1. hexagonal HfTiW2C4 (P6_3mc, no. 186): r2SCAN shear modulus 232 GPa, Young's modulus 561 GPa
2. Ta2Sb3S4 (P-1): r2SCAN+D4 shear modulus 21 GPa, Young's modulus 52 GPa
3. rhombohedral Au2Hf3Zr4N6 (R-3m, no. 166): r2SCAN shear modulus 119 GPa, Young's modulus 300 GPa
4. rhombohedral BaCo2(AsO4)2 (BCAO) (R-3, no. 148): r2SCAN shear modulus 40 GPa, Young's modulus 100 GPa
5. tetragonal Al2VO4 (P4_122, no. 91): r2SCAN+U shear modulus 112 GPa, Young's modulus 287 GPa
6. MS2-lithium monoboride: r2SCAN shear modulus 34 GPa, Young's modulus 78 GPa
7. orthorhombic Y2NiSn6 (Cmmm, no. 65): r2SCAN shear modulus 43 GPa, Young's modulus 107 GPa
8. hexagonal RhSn (P6/mmm, no. 191): r2SCAN shear modulus 78 GPa, Young's modulus 198 GPa
9. hexagonal ThPt3Be2 (P6/mmm, no. 191): r2SCAN shear modulus 89 GPa, Young's modulus 231 GPa
10. MgPd2Te6 (R-3): r2SCAN+rVV10 shear modulus 7 GPa, Young's modulus 21 GPa
11. α-Co2P2O7 (P21/c): r2SCAN+U shear modulus 56 GPa, Young's modulus 146 GPa
12. tetragonal Cd29In2Se24S8 (P-42m, no. 111): r2SCAN+rVV10 shear modulus 14 GPa, Young's modulus 39 GPa
13. hexagonal GeTa4S8 (P6_3/mmc, no. 194): r2SCAN+rVV10 shear modulus 47 GPa, Young's modulus 115 GPa
14. W3MoC4 (P63/mmc): r2SCAN shear modulus 204 GPa, Young's modulus 521 GPa
15. hexagonal Tb2Tc3Ga (P6_3/mmc, no. 194): r2SCAN shear modulus 44 GPa, Young's modulus 119 GPa
16. tetragonal La3Al2O7 (I4/mmm, no. 139): r2SCAN shear modulus 107 GPa, Young's modulus 271 GPa
17. cubic BaB6O10 (P2_13, no. 198): r2SCAN shear modulus 40 GPa, Young's modulus 95 GPa
18. Gd2Pd2O7 (Fd-3m): r2SCAN shear modulus 95 GPa, Young's modulus 246 GPa
19. orthorhombic W2Be3Si (Cmcm, no. 63): r2SCAN shear modulus 172 GPa, Young's modulus 416 GPa
20. rhombohedral ordered Rb0.5Na1.5O (R-3m, no. 166): r2SCAN+rVV10 shear modulus 16 GPa, Young's modulus 39 GPa
21. orthorhombic BiSbO3 (Imma, no. 74): r2SCAN shear modulus 16 GPa, Young's modulus 39 GPa
22. MgPt3Sn5 (Imm2): r2SCAN shear modulus 36 GPa, Young's modulus 97 GPa
23. monoclinic Hf3CoSi3 (C2/m, no. 12): r2SCAN shear modulus 106 GPa, Young's modulus 264 GPa
24. monoclinic NiNbO4 (C2/m, no. 12): r2SCAN shear modulus 49 GPa, Young's modulus 135 GPa